Computed values

We ran HSE06 at r2SCAN's lattice on a B-on-Mg substitution in magnesium oxide (charge +1, C3v symmetry, local vibrational mode: the highest of 3, 2-fold degenerate) (remark: its lab check passed, but had no case like this) and found that its harmonic vibrational wavenumber is 1177 cm-1.
We ran r2SCAN on r2SCAN+rVV10 geometries on an O atom (bonded to H and C; donating an H bond to O) of intact adsorbed acetylacetone (enol) on pristine In0.5Ga0.5As(110) (θ = 0.69 nm⁻²) (remark: the alloy is an ordered stand-in; less sure, as electrons probably drifted into a level that the hole pulls down) and found that its atoms-in-molecules (AIM) charge on O with the core vacancy present and its charge counted is -0.77 e and its Bader electrons gained by the adsorbate upon core-hole creation (overestimates the charge transfer) is 0.29.
We ran optB88-vdW//rev-vdW-DF2 on AlH3Cl adsorbed on the Al/Cu-terminated (101) surface of θ-CuAl2 (remark: the same calculation in rev-vdW-DF2 missed its lab check; some starts fell apart, so it may be short-lived) and found that its formation energy relative to Al(s), HCl(g) and H2(g) is -1.76 eV.
When the aqueous oxidation of the Ge-H bond of GeH2(GeH3)-H (a cluster model of germanium) by peracetic acid with HF (one-step oxidation mechanism, with 3 additional explicit waters, etchant as a preformed complex at 1 M) is calculated with r2SCAN-D4/SMD//B3LYP-D4 (remark: this method missed its lab check), the complexation free energy at 25 °C (reactant complex minus separated reactants) is 25.8 kJ mol⁻¹, the free energy of activation relative to isolated reactants at 25 °C for germanium–oxygen and hydrogen–oxygen bond formation with germanium–hydrogen and oxygen–oxygen bond cleavage and transfer of 2 H is 69.5 kJ mol⁻¹ and the G_rel of the product complex (25 °C, reference: infinitely separated reactants) is -345.8 kJ mol⁻¹.
When the reaction Zr-O + H2 → Zr-H + H-O of one molecule with one Zr-O bond in Zr2Al2O7 in non-crystalline form (product configuration, at one 2.12 Å Zr–O bond chosen for a low transition state, attacked Zr bonded to 6 O, leaving O bonded to 2 Al and 1 Zr at 108° and 130° to it) is calculated with r2SCAN+rVV10 (remark: a learned potential made the glass; other bonds change too; the attacked bond doesn't fully break), the QTAIM charge of the attacked Zr center is 2.63 e, the QTAIM charge of the leaving O atom is -1.48 e, the Bader effective charge of the attacking H atom from the molecule is -0.60 e and the atoms-in-molecules (AIM) net charge of the transferred hydrogen is 0.61 e.
When β-Ga2O3 (C2/m) with Nb on 1.67% of the Ga sites (6.3×10²⁰ cm⁻³) (periodic array of neutral dopants, site beside 6 O, at the undoped r2SCAN lattice, site symmetry m, no spin-orbit coupling) is calculated with r2SCAN (remark: not checked against measurements; the band is ill-defined, so it's taken as rigid; dopant states pin the Fermi level, so the carrier count is an estimate), the EF − E_CBM is 0.761 eV.
We ran HSE06-D3(BJ)//r2SCAN+rVV10 with a CCSD(T) cluster correction on the reaction O-Si(SiCl3)Cl2* + H2O + NH3 → O-Si(SiCl3)Cl(OH)* + NH3·HCl (co-reactant's ligand exchange; following O-H* + Si2Cl6 → O-Si(SiCl3)Cl2* + HCl; the grafted Si is bonded to one O of the surface; SiCl3 = trichlorosilyl) on SiO2(101) (α-cristobalite, 4.9 single silanols/nm²) (periodic cell with a 1.63 nm² cross section) (remark: not checked against measurements) and found that its pre-reaction co-adsorption energy of both molecules, negative if bound is -1.20 eV and its reaction energy ΔE from non-interacting reactants to adsorbed products, desorption not included is -2.10 eV.
We ran r2SCAN on an O atom (bonded to 3 Ga; 2.77 Å from the defect) at an O vacancy holding one H (charge -1; as H on metal; the missing O was bonded to 3 Ga; nearest metals Ga at 1.7 Å, Ga at 1.8 Å, Ga at 2.2 Å, In at 3.2 Å and Ga at 3.4 Å) in amorphous indium gallium oxide with an atomic In:Ga ratio of 1:5 (remark: not checked against measurements; a learned potential made the glass; metals trap two of the electrons, and in HSE06 such forms are almost never as stable as charge +1; without the cell's charged background, about 0.2 eV higher per unit of positive charge; with the core hole its sign may differ) and found that its initial-state ΔBE(O 1s) vs. the O mean in the defect-free film is 0.34 eV and its initial-state O 1s core-level binding energy shift relative to the same atom in the defect-free structure is 0.17 eV.
When the band of the Si-N stretch of NH2 bonded to Si (2 modes per cell) at the reacting site before the step N-H* + SiH3(NiPr2) → N-SiH3* + HNiPr2 on (0001)-oriented β-Si3N4 with 6.0 NH2 and 6.0 NH surface species per nm² (lateral cell size 1.5 nm²) is calculated with r2SCAN+rVV10 (remark: not checked against measurements), the surface-normal component of the infrared intensity per cell is 42 km/mol.
We ran HSE06-D3(BJ)//r2SCAN+rVV10 on the etch step (*Ge)2(*GeH)Ge(OH) + HF(g) + HF(g) → (*Ge)2GeF(OH) + *GeH2 + HF(g) (HF breaking the Ge-Ge dimer bond, with a second HF as the proton's relay) on slab of Ge(100)-(2×1) with one OH and one H bonded to every dimer, OH lining one side of the row and H the other (the Ge whose 2.51 Å bond is severed, initially bonded to O (1.80 Å) and Ge (2.44, 2.45, 2.51 Å), simulation cell of 1.28 nm²) (remark: its k-points omit Γ, so the gap may be too wide) and found that its computed pre-reaction bandgap of the thin slab with surface states is 1.77 eV, its slab HOMO energy vs. vacuum before the reaction step is -5.32 eV, its position of the slab's lowest empty level prior to reaction, with the vacuum level set to zero is -3.55 eV, its computed electronic band gap of the thin slab model at the end of the step, including surface states, with any evolved gas removed is 1.84 eV, its top of the slab's occupied states relative to vacuum at the end of the step, with any evolved gas removed is -5.34 eV and its position of the slab's lowest empty electronic level after the step and loss of any gaseous product (vacuum level set to zero) is -3.50 eV.
When a Si atom (bonded to 4 Br) of intact adsorbed SiBr4 on bare Rh(111) surface (θ = 1.01 nm⁻²) is calculated with RPBE ΔSCF on r2SCAN+rVV10 geometries (remark: not checked against measurements; at best metastable, as a reacted form is lower), the EB(Si 2p3/2) + Φ(adsorbate-free surface) − EB(Si 2p3/2 of Si bonded to 4 Br in gas-phase SiBr4) is -2.40 eV.
When Ta diffusion along the coincidence interface of Ru(0001) with Ti-terminated TiN(111) (16:13 lattice match, 13.9° rotation, strains of 0.3% and 0.3% in TiN) is calculated with r2SCAN (remark: this method missed its lab check; an idealized interface), the energy of the segregated solute minus that at its most stable site in bulk Ru is -0.18 eV.
When a F-on-O substitution paired with an Y-on-Zr substitution in monoclinic zirconia (minimum-energy configuration at every charge state) is calculated with HSE06 (remark: the supercell may bias an open shell's anisotropy; unreliable, as a carrier is only weakly bound; not checked against measurements), the variation in defect formation energy with Fermi level at the top of the valence band, charge state -1, isotropic volume change of -1.5% is 162 meV, the variation in defect formation energy with Fermi level at the top of the valence band, charge state -1, isotropic volume change of +1.5% is -145 meV, the change in defect formation energy at -2% biaxial strain in the (001) plane for charge state -1, with the Fermi level at the VBM is 330 meV, the change in defect formation energy at +2% biaxial strain in the (001) plane for charge state -1, with the Fermi level at the VBM is -287 meV, the strain-induced shift in formation energy for charge state q = -1 with EF at the valence band maximum, uniaxial stress along [100], ε = -1% is 91 meV and the strain-induced shift in formation energy for charge state q = -1 with EF at the valence band maximum, uniaxial stress along [100], ε = +1% is -92 meV.
When a Ga atom (neighbours O at 1.82, 1.85, 2.09 and 2.10 Å; H at 1.55 Å; nearest metal In at 3.20 Å; 1.55 Å from the defect) at an O vacancy holding one H (charge -1; as H on metal; the missing O was bonded to 1 In and 2 Ga; nearest metals Ga at 1.7 Å, Ga at 1.9 Å, In at 1.9 Å, In at 3.2 Å and In at 3.3 Å) in amorphous In-Ga oxide (In:Ga = 2:1) is calculated with HSE06 ΔSCF on r2SCAN geometries (remark: not checked against measurements; a learned potential made the glass; it may ionize in a larger cell; metals trap two of the electrons, and in HSE06 such forms are almost never as stable as charge +1; without the cell's charged background, about 0.2 eV higher per unit of positive charge), the XPS chemical shift ΔEb of the Ga 2p level relative to its mean in the defect-free film is -0.45 eV.
When the reaction SiH3N(CH3)2* → N(CH3)2* + SiH3* on Si-terminated PtSi(011) (axes b < a < c) precovered with 6.3 Cl per nm² (simulation cell of 1.58 nm² in the surface plane) is calculated with RPBE//rev-vdW-DF2 (remark: the surface itself rearranges; the reactant is unbound in this method, so this means little), the Ea from the adsorbed reactant is 2.33 eV.
When PtF6 + HCl → PtClF5 + HF (gas-phase protonolysis) is calculated with ωB97X-D3(BJ), the transition-state entropy at 298 K and 1 bar relative to the separated reactants, triplet path, step 1 of 2 is -97.6 J/(mol K) and the ZPE contribution to the activation enthalpy ΔH‡ relative to separated reactants, triplet path, step 1 of 2 is 1.8 kJ mol⁻¹.
When an ordered monolayer of the carboxylic acid C12H22O2 (R-COOH → RCOO* + H*, R = undec-10-enyl, H* on a surface anion) on adsorbate-free monoclinic WO3(001) surface is calculated with optB88-vdW on rev-vdW-DF2 geometries (remark: this kind of calculation missed its lab check; at one density or more, protons moved, so the layer isn't quite the equation's product), the coverage Γ with the lowest energy per adsorbed molecule (1.84 or 3.69) is 3.69 molecules/nm².
When the reaction CoCp(CO)2* → CoCp(CO)* + CO* on Si-terminated CoSi2(111) precovered with 3.4 (Cp) per nm² (simulation cell of 1.49 nm² in the surface plane) is calculated with r2SCAN+rVV10//rev-vdW-DF2 (remark: the same calculation in rev-vdW-DF2 missed its lab check on clean surfaces' barriers; the barrier may be far too high, as the path may not begin at the reactant's lowest pose; the layer rearranges into a higher form than its reference, and a lower one may exist; the search may have missed a lower arrangement of the layer; it binds differently on the clean surface), the transition-state energy relative to that on the clean surface, both referenced to the gas phase is 0.94 eV.
We ran RPBE on r2SCAN geometries on the recoil ejection of Ga from the surface of reconstructed β-Ga2O3(010) without any termination (recoil of an Ga lying 0.29 Å below the topmost atom (4 Ga-O bonds to the surface) at 50° to the outward normal, random open azimuth, 1.37 nm² supercell at 0 K) (remark: not checked against measurements) and found that its unrelaxed removal energy of neutral Ga (all atoms fixed) is 9.94 eV.
When the SiBrN(CH3)2 adsorbate on a Si/Ti-terminated (131) slab of C54-type TiSi2 (bulk axes a < b < c) is calculated with RPBE//rev-vdW-DF2 (remark: the same calculation in rev-vdW-DF2 missed its lab check; a pose with a barely broken bond is lower; some starts fell apart, so it may be short-lived), the formation energy with respect to gaseous CH4, NH3, SiH4, HBr and H2 is 0.76 eV.
When a Ru-on-Al substitution in aluminum nitride (charge +2, spin 1/2, about Cs symmetry, nucleus: Al with 4 N at 1.86 to 1.96 Å, 3.18 Å from the atom with the most spin, mean of 2 alike) is calculated with r2SCAN on HSE06 geometries, the ²⁷Al nuclear quadrupole coupling constant (NQCC) is 8.06 MHz and the ∫(ρ↑ − ρ↓) dV over the atom's Voronoi cell is 0.009 electrons.
When interstitial H in theta-Al2O3 (C2/m) (charge +1, Cs symmetry) is calculated with PBEsol at r2SCAN's lattice, the H-O bond distance at the defect site is 0.992 Å and the d(H···O) from the defect H to the closest acceptor it faces is 2.117 Å.
We ran rev-vdW-DF2 on Zn on the Sn site with a neighbouring S vacancy in a free-standing 1T-SnS2 monolayer (remark: not checked against measurements) and found that its pair binding energy for neutral pair from neutral constituents (> 0 is attractive) is 1.68 eV.
We ran r2SCAN on Si on C's site near the interface of Al2O3 on 4H-SiC(0001) (5.8 Å into the 4H-SiC from interface 2, the C face, (000-1), of 4H-SiC against Al2O3, at a site bonded to 4 Si) (remark: one site in one model; one charge is only metastable; the same calculation in HSE06 missed its lab check) and found that its (+2/+1) charge transition level above the VBM of 4H-SiC is -0.30 eV.
When SiH2Cl2* → SiHCl2* + H* on Ni-precovered, Si-terminated NiSi2(111) (15.6 Ni/nm²) (simulation cell of 1.15 nm² in the surface plane) is calculated with RPBE//rev-vdW-DF2 (remark: it binds differently on the clean surface; the top lies below the separated reactants or products), the transition-state energy relative to that on the clean surface, both referenced to the gas phase is -1.54 eV.
We ran r2SCAN on an In atom (bonded to 6 O; 3.52 Å from the defect) at interstitial H (charge -1; as H on metal; nearest metals In at 1.8 Å, Zn at 1.9 Å, Ga at 2.3 Å, In at 2.6 Å and In at 3.5 Å) in a-InGaZnO (In:Ga:Zn = 2:3:1) (remark: such values missed their lab check, which had only other elements; a learned potential made the glass; usually not the lowest form at this charge; includes a lasting rearrangement of the glass) and found that its ¹¹⁵In quadrupolar coupling constant C_Q is 248 MHz and its quadrupole asymmetry parameter η is 0.63.
When gaseous Mg(CF3)2 (name: bis(trifluoromethyl)magnesium) is calculated with binary-encounter-Bethe (BEB) theory on G0W0 levels//ωB97X-D3(BJ) (remark: not checked against measurements), the electron energy E_max at peak ionization cross section is 108 eV.
When a Si dangling bond (backed by two N and one O) near the interface of Si4O5N2 on Si(001) (1.9 Å into the amorphous Si4O5N2 from interface 1, total charge 0, reaction: Si• + H2S → Si-SH + H) is calculated with HISS (remark: one path at one site in one model; not checked against measurements), the energy barrier from the initial state to the transition state is 0.67 eV, the Ea,rev is 0.10 eV and the energy of reaction (final minus initial state) is 0.58 eV.
We ran rev-vdW-DF2 on Ru(cod)(CO)3 adsorbed on Ru(0001) precovered with 10.1 H per nm² (1.59 nm² cell, cod: 1,5-cyclooctadiene) (remark: a bond is so stretched that an adsorbate may be little more than its pieces; a ligand is bound by another atom than usual; the search may have missed a lower arrangement of the layer) and found that its shortest bond from adsorbate Ru to surface Ru is 2.77 Å, its shortest adsorbate-to-substrate C–Ru bond distance is 2.01 Å, its shortest adsorbate-to-substrate O–Ru bond distance is 2.14 Å, its r_max(Ru–C), adsorbate-internal bonds is 2.40 Å, its maximum C-C bond length within the adsorbate is 1.55 Å and its r_max(C–O), adsorbate-internal bonds is 1.26 Å.
When an O vacancy with added F near the interface of amorphous Al2O3 on β-Ga2O3(-201) (1.4 Å into the amorphous Al2O3 from interface 1) is calculated with r2SCAN (remark: one site in one model; a lower structure may be missing; not checked against measurements), the binding energy (positive if bound) relative to a free F atom (Fermi level at the VBM of β-Ga2O3) is 4.57 eV and the binding energy (positive if bound) relative to a free F atom (Fermi level at mid-gap of β-Ga2O3) is 6.08 eV.
We ran DD-PBE0 on HSE06 geometries on C on Si's site next to O on C's site in 4H-SiC (P63mc) (4H polytype, charge +1, spin 1/2, on the hexagonal site of C and the quasi-cubic site of Si, about Cs symmetry, nucleus: C with 4 Si at 1.88 to 1.90 Å, 4.42 Å from the atom with the most spin) and found that its isotropic ¹³C hyperfine coupling constant is 17.9 MHz, its dipolar ¹³C hyperfine coupling constant T (A∥ = a_iso + 2T) is 1.75 MHz and its ∫(ρ↑ − ρ↓) dV over the atom's Voronoi cell is 0.018 electrons.
We ran PBEsol ΔSCF on r2SCAN+rVV10 geometries on an F atom (bonded to S; F-S 1.57 Å; one of 2 alike) of intact adsorbed SF4 on Ir(111)-(2×2) with 0.25 ML of O in fcc sites (θ = 0.98 nm⁻²) (remark: not checked against measurements; at best metastable, as a reacted form is lower) and found that its ΔEB(F 1s) + Φ(adsorbate-free surface), relative to gaseous SF4 F bonded to S at 1.56 Å is -3.09 eV.